Simulation summary

HISS run on interstitial O near the SiO2/4H-SiC interfaces on both polar faces, 0.3 Å into the 4H-SiC from interface 1, the Si face, (0001), of 4H-SiC against SiO2, bonded to 1 C + 1 Si at charge 0, bonded to 4 Si at charge -2 (remark: one site in one model; a metastable level in HSE06; its depth differs with its charge; the same calculation in HSE06 missed its lab check) finished: Et − Ev (-1/-2), 4H-SiC = 1.30 eV
r2SCAN run on Si vacancy near the interface of Al2O3 on the (0001) face of 4H-SiC, 5.9 Å into the 4H-SiC from interface 1, the Si face, (0001), of 4H-SiC against Al2O3, at a site bonded to 4 C (remark: one site in one model; one charge is only metastable; the same calculation in HSE06 missed its lab check) finished: Et − Ev (-3/-4), 4H-SiC = 2.82 eV